Simulation summary

When an isolated sheet of SSeW (space group P$\bar{3}$m1) (5 layers) is calculated with PBE+D3(BJ) (remark: doubtful), the conduction band minimum below the vacuum level is 3.62 eV.
When a sheet of WMoS2Se2 (space group Pm) (2 layers) is calculated with HSE06@PBE (remark: doubtful), the conduction band minimum below the vacuum level is 3.13 eV.
We ran PBE on a marcasite-type OsP$_{2}$(010) slab (space group Pnnm) (11.8 Å film) and found that its conduction band minimum below the vacuum level is 4.81 eV.
When an O$_{4}$TiW(100) slab (space group Imm2) (8.0 Å film) is calculated with revPBE, the conduction band minimum below the vacuum level is 2.94 eV.
When a HfO$_{4}$Ti(100) slab (space group Pmn2$_{1}$) (5.8 Å film) is calculated with vdW-DF-cx, the conduction band minimum below the vacuum level is 3.57 eV.
When a neutral Se vacancy in a sheet of Ge2SSe (32-atom cell) is calculated with HSE06@PBE, the conduction band minimum below the vacuum level is 3.29 eV.
We ran r2SCAN+D3(BJ) on an Al$_{2}$AsGaP$_{2}$(010) slab (space group Imm2) (9.8 Å film) and found that its conduction band minimum below the vacuum level is 4.47 eV.
When a monoclinic HNaO(010) slab (5.1 Å film) is calculated with HSE06@PBE, the conduction band minimum below the vacuum level is 1.54 eV.
When an InLuO$_{3}$(10$\bar{1}$1) slab (space group R$\bar{3}$) (9.2 Å film) is calculated with r2SCAN+D3(BJ), the conduction band minimum below the vacuum level is 3.09 eV.
We ran PBE on the (100) surface of In2Al3P5 (space group Imm2) (8.0 Å film) and found that its conduction band minimum below the vacuum level is 4.07 eV.
When a GaInPSb(11$\bar{2}$0) slab (space group R3m) (6.4 Å film) is calculated with HSE06+D3(BJ), the conduction band minimum below the vacuum level is 4.43 eV.
We ran RPBE on the (110) surface of SiCO4 (space group C2221) (13.5 Å film) and found that its conduction band minimum below the vacuum level is 4.93 eV.
When a (0001) film of SiO2 (about 13 Å thick, with S for the outermost O) is calculated with LDA, the conduction band minimum below the vacuum level is 4.29 eV.
We ran LDA on an isolated sheet of MoSeTe (space group Pnma) (2 layers) and found that its conduction band minimum below the vacuum level is 4.16 eV.
When a Pb$_{2}$STe(11$\bar{2}$0) slab (space group R$\bar{3}$m) (8.9 Å film) is calculated with WC, the conduction band minimum below the vacuum level is 3.64 eV.
In the lab, GaN (wurtzite, P63mc) shows an electron affinity of 4.1 eV (298 K). When a zinc-blende GaN(110) slab (9.5 Å film) is calculated with HSE06@PBE, the conduction band minimum below the vacuum level is 3.83 eV.
We ran rev-vdW-DF2 on a sheet of SnGe5S3Se3 (remark: doubtful: the k-points may have missed a band edge, or a crossing of bands) and found that its conduction band minimum below the vacuum level is 3.49 eV.
We ran PBEsol on a sheet of MoWS4 and found that its conduction band minimum below the vacuum level is 4.05 eV.
We ran HSE06@PBE on an isolated sheet of Bi$_{4}$GeSnTe$_{8}$ (space group Cm) (1 layer) (remark: doubtful) and found that its conduction band minimum below the vacuum level is 4.76 eV.
When an isolated sheet of HfS$_{5}$SeSn$_{2}$ (space group Cm) (2 layers) is calculated with rev-vdW-DF2 (remark: doubtful), the conduction band minimum below the vacuum level is 5.81 eV.
When a GeSn(0001) slab (space group R$\bar{3}$m) (7.1 Å film, hydrogen-capped) is calculated with PBE, the conduction band minimum below the vacuum level is 4.23 eV.
We ran PBE on the (11-20) surface of Si2CGe (space group P3m1) (3.5 Å film) and found that its conduction band minimum below the vacuum level is 4.36 eV.
When the (010) surface of ScAlGaN3 (space group C2/c) (9.3 Å film) is calculated with PBE, the conduction band minimum below the vacuum level is 2.68 eV.
We ran PBEsol on a film with its surfaces parallel to the (11$\bar{2}$0) planes of GaInN$_{2}$ (about 8 Å thick (on the ordered crystal's own axes), with Sc for the outermost In) and found that its conduction band minimum below the vacuum level is 2.54 eV.